DFT results

Crystal, System, Functional, Remark, Result
monolayer NbOCl2 in the NbOI2 structure, "+4% strain along the halide-bridged axis only, chain axis clamped, geometry relaxed from a polar starting point", LDA, not checked against measurements, 2D stress along the metal-oxygen chain axis (positive if tensile) 0.26 N/m; 2D stress along the halogen-bridged axis (positive if tensile) 2.55 N/m
polar orthorhombic Hf0.5Zr0.5O2 (space group Pca2_1) with 3.12% of the cations replaced by La and 1.56% of the anions replaced by H, "zero external stress, random alloy modelled by one Zr16Hf15LaO63H SQS", r2SCAN+rVV10, not checked against measurements, lattice constant a 5.262 Å; lattice constant b 5.057 Å; lattice constant c 5.082 Å